{"formula": "AlAu(110)", "sg": "P2₁/m", "case": "terminated by Al over Al and 2 Au", "xc": "r2SCAN meta-GGA", "surface formation energy [J/m2]": 0.99}
{"formula": "Cu₂FeSe₄Si(101)", "sg": "I-42m", "case": "terminated by a half layer of Fe over Se", "xc": "r2SCAN meta-GGA", "surface formation energy [J/m2]": 0.49}
{"formula": "Al₆Ge₅(01-12)", "sg": "R-3c", "case": "terminated by Al over Ge", "xc": "r2SCAN meta-GGA", "surface formation energy [J/m2]": 0.71}
{"formula": "BBrC₃CsF₉(110)", "sg": "P2₁3", "case": "terminated by F (out of CF) over a half layer of F, a half layer of F, a half layer of F, F, C (out of CF) and C", "xc": "r2SCAN meta-GGA", "surface formation energy [J/m2]": 0.08}
{"formula": "LaRhSi(110)", "sg": "P2₁3", "case": "terminated by La over LaRhSi", "xc": "r2SCAN meta-GGA", "surface formation energy [J/m2]": 1.35}
{"formula": "PtZn₅Zr(001)", "sg": "P4/mmm", "case": "terminated by a half layer of Pt over 2 Zn", "xc": "r2SCAN meta-GGA", "surface formation energy [J/m2]": 1.37}
{"formula": "germanium-I(100)", "case": "terminated by Ge over Ge", "xc": "r2SCAN meta-GGA", "surface formation energy [J/m2]": 1.10, "expt.": "Ge (Fd-3m): surface energy 1.06 J/m² ({111} implied)"}
{"formula": "o-B₁₂C₂Mg(011)", "case": "terminated by 2 B over Mg", "xc": "r2SCAN meta-GGA", "surface formation energy [J/m2]": 3.26}
{"formula": "In₁₁La₅Ni₆(110)", "sg": "Cmmm", "case": "terminated by a half layer of In over La and Ni", "xc": "r2SCAN meta-GGA", "surface formation energy [J/m2]": 1.13}
{"formula": "LiPd₂Tl(112)", "sg": "I4/mmm", "case": "terminated by LiPd₂Tl over LiPd₂Tl", "xc": "r2SCAN meta-GGA", "surface formation energy [J/m2]": 0.95}
{"formula": "calcium triphosphide (CaP₃)", "sg": "P-1", "case": "(010) face, terminated by Ca over 2 P", "xc": "r2SCAN meta-GGA", "surface formation energy [J/m2]": 0.52}
{"formula": "Na₂O₄Pd₃(011)", "sg": "Immm", "case": "terminated by Pd over O", "xc": "r2SCAN meta-GGA", "surface formation energy [J/m2]": 1.17}
{"formula": "Ga₂RhSc(001)", "sg": "Cmcm", "case": "terminated by Ga over ScRh", "xc": "r2SCAN meta-GGA", "surface formation energy [J/m2]": 1.57}
{"formula": "hexagonal GaMn₃(10-10)", "case": "terminated by MnGa over 2 Mn", "xc": "r2SCAN meta-GGA", "surface formation energy [J/m2]": 1.32}
{"formula": "Ca₂FSb(010)", "sg": "Cmce", "case": "terminated by F over Ca", "xc": "r2SCAN+rVV10", "surface formation energy [J/m2]": 0.33}
{"formula": "F₆Ni₂Sr(10-11)", "sg": "P-31m", "case": "terminated by F over F and Ni", "xc": "r2SCAN+U", "surface formation energy [J/m2]": 0.60}